Compound  Symmetry  Case  Theory  Remark  Result
zinc blende GaAs  F4̄3m, no. 216  Br substitutional on As, defect charge +2, concentration 1e20 cm⁻³, carrier-phonon scattering not included  PBEsol (partly with r2SCAN force constants) + T-matrix and Boltzmann transport  the same calculation in r2SCAN missed its lab check on dopants that give free carriers; the defect's scattering is probably a little low  lattice thermal conductivity at 300 K with a boundary scattering length of 20 nm 4.92 W/(m K); lattice thermal conductivity at 300 K with a boundary scattering length of 100 nm 9.07 W/(m K); lattice thermal conductivity at 300 K with a boundary scattering length of 1000 nm 15.1 W/(m K)
low-density amorphous InGaZnO4 (5.24 g/cm³)  -  O atom (bonded to 3 In; 3.00 Å from the defect) at interstitial H (charge -1; as H on metal; nearest metals In at 1.8 Å, Zn at 2.7 Å, Zn at 2.7 Å, Ga at 2.9 Å and Ga at 3.3 Å)  HSE06 on r2SCAN geometries  such values missed their lab check; a learned potential made the glass; usually not the lowest form at this charge  ¹⁷O NMR quadrupolar coupling parameter C_Q 6.84 MHz
NiAl  Pm-3m, cubic  manganese diffusion by exchange with a vacancy, Al-substitutional, in a pair with V_Al, rich limits at Δμ_i = 0 or zero vacancy formation energy, whichever is reached first, without other compounds  optB86b-vdW on r2SCAN geometries  the same calculation in r2SCAN missed its lab check; diffusion in real samples may be far faster  activation energy of diffusion with equilibrium vacancies, Ni-rich 2.90 eV; activation energy of diffusion with equilibrium vacancies, Al-rich 3.96 eV
a-InGaZnO (In:Ga:Zn = 1:1:2)  -  O atom (bonded to 2 Ga and 1 Zn; 2.60 Å from the defect) at an O vacancy (charge 0; the missing O was bonded to 2 In and 1 Ga; nearest metals In at 2.0 Å, In at 2.4 Å, Ga at 2.6 Å, Zn at 3.1 Å and In at 3.8 Å)  HSE06 on r2SCAN geometries  such values missed their lab check; a learned potential made the glass  ¹⁷O NMR quadrupolar coupling parameter C_Q 5.36 MHz
ReGe2  C2/m, monoclinic  crystal structure from r²SCAN, cell edges b, c, a in order of increasing length  HSE06 + Boltzmann transport with a constant mean free path  the same calculation in r2SCAN missed its lab check; a component's sign depends on the scattering that is assumed; so anisotropic that a polycrystal's value can lie far from the mean  direction-averaged ordinary low-field Hall coefficient R_H at 295 K (negative for electrons) -6.59 ×10⁻¹⁰ m³/C
a-InZnO (In:Zn = 2:1)  -  In atom (neighbours O at 2.04, 2.10, 2.12, 2.21 and 2.24 Å; nearest metal In at 3.21 Å; 3.35 Å from the defect) at an O vacancy holding two H (charge +1; as two H on metals; the missing O was bonded to 3 In and 1 Zn; nearest metals In at 2.2 Å, In at 2.2 Å, In at 2.5 Å, Zn at 2.6 Å and In at 3.3 Å)  LAK on r2SCAN geometries  a learned potential made the glass; the structure isn't a minimum in HSE06; this form is never the stable one in HSE06  site-projected s spin magnetisation (PAW sphere) -0.001 electrons; p-projected spin density integrated over the atomic PAW sphere 0.003 electrons; d-projected spin population within the atomic PAW sphere 0.002 electrons
dissociation of adsorbed CH into C* and H* on Ir(111)  -  -  harmonic transition-state theory on rev-vdW-DF2  this method missed its lab check on barriers  log10(k_1/s⁻¹), forward step, T = 200 °C 2.6; log10(k_1/s⁻¹), forward step, T = 300 °C 4.5; log10(k_1/s⁻¹), forward step, T = 400 °C 5.8; log10 k_b (s⁻¹ per site, unit coverages) at 300 °C 7.6
gaseous CCl3Br  -  name: bromotrichloromethane  binary-encounter-Bethe (BEB) theory on Hartree-Fock orbitals with an ωB97M-V threshold  not checked against measurements  12 eV total electron ionisation (EI) cross-section 0.315 Å²; 15 eV total electron ionisation (EI) cross-section 1.93 Å²; 20 eV total electron ionisation (EI) cross-section 5.32 Å²; 30 eV total electron ionisation (EI) cross-section 9.99 Å²; 50 eV total electron ionisation (EI) cross-section 13.8 Å²; 70 eV total electron ionisation (EI) cross-section 14.4 Å²